Formula & Symmetry & System & Functional & Remark & Result \\
\hline
MnP-type ZrTe & - & - & PBE & - & density of electronic states g(E) within roughly 0.2 eV on either side of the Fermi level 0.409 states/eV per atom \\
SnHgSeTe & Pmm2, no. 25 & under uniaxial strain of +1.5% in the [010] direction & PBEsol & - & density of electronic states g(E) within roughly 0.2 eV on either side of the Fermi level 0.228 states/eV per atom; mean Fermi velocity ⟨v$_F$⟩ 7.206 10⁵ m/s; E(ε) − E(0) 1.379 meV atom⁻¹; uniaxial stress (tension positive) 1.175 GPa \\
Si$_5$Ge$_3$Sn$_2$ & R3m, no. 160 & - & rev-vdW-DF2 & - & density of electronic states g(E) within roughly 0.2 eV on either side of the Fermi level 0.190 states/eV per atom \\
bcc Ca & - & - & PBEsol & - & density of electronic states g(E) within roughly 0.2 eV on either side of the Fermi level 1.581 states/eV per atom; mean Fermi velocity ⟨v$_F$⟩ 3.156 10⁵ m/s \\
BeCu$_2$SiC$_2$ & P$\bar{6}$m2, no. 187 & - & rev-vdW-DF2 & - & density of electronic states g(E) within roughly 0.2 eV on either side of the Fermi level 0.228 states/eV per atom \\
HfMoN & I$\bar{4}$m2, no. 119 & - & r2SCAN & - & density of electronic states g(E) within roughly 0.2 eV on either side of the Fermi level 0.463 states/eV per atom \\
WReS2Se2 & P3m1 & - & SCAN & - & density of electronic states g(E) within roughly 0.2 eV on either side of the Fermi level 0.455 states/eV per atom \\
PtNiGe$_2$ & Pmc2$_1$, no. 26 & under uniaxial strain of -3% in the [001] direction & PBE & - & density of electronic states g(E) within roughly 0.2 eV on either side of the Fermi level 0.345 states/eV per atom; E(ε) − E(0) 5.733 meV atom⁻¹; uniaxial stress (tension positive) -4.130 GPa \\
TiMoSeTe$_3$ & - & atomically thin sheet & LDA & - & density of electronic states g(E) within roughly 0.2 eV on either side of the Fermi level 0.627 states/eV per atom \\
CuHgZnO3 & Cm & at 8 GPa & PBEsol & - & density of electronic states g(E) within roughly 0.2 eV on either side of the Fermi level 0.216 states/eV per atom \\
VPd$_3$Ni$_2$SiGe$_2$ & Pm, no. 6 & +2.4% biaxial strain parallel to (001), zero out-of-plane strain & revPBE & - & density of electronic states g(E) within roughly 0.2 eV on either side of the Fermi level 0.660 states/eV per atom; degree of spin polarisation around E$_F$ -7.52 %; largest atomic spin magnetic moment 1.544 μB \\
Mg2CuGeO4 & Cm & +0.75% uniaxial strain along [001] & r²SCAN+rVV10 & - & density of electronic states g(E) within roughly 0.2 eV on either side of the Fermi level 0.322 states/eV per atom \\
CaZrCd$_4$Sb$_4$ & P2/m, no. 10 & - & RPBE & doubtful & density of electronic states g(E) within roughly 0.2 eV on either side of the Fermi level 0.365 states/eV per atom \\
Be & P6$_3$/mmc, no. 194 & +1.6% biaxial strain parallel to (0001), zero out-of-plane strain & WC & - & density of electronic states g(E) within roughly 0.2 eV on either side of the Fermi level 0.064 states/eV per atom \\
ReRu4Ir3 & P3m1 & -3% biaxial strain in the (11-20) plane & PBEsol & - & density of electronic states g(E) within roughly 0.2 eV on either side of the Fermi level 0.723 states/eV per atom; E(ε) − E(0) 62.12 meV atom⁻¹; half-trace of the in-plane stress tensor (compression negative) -24.49 GPa \\
TaNbZr$_2$Si$_4$ & Pmmm, no. 47 & at 2.5 GPa & PBE & - & density of electronic states g(E) within roughly 0.2 eV on either side of the Fermi level 0.455 states/eV per atom \\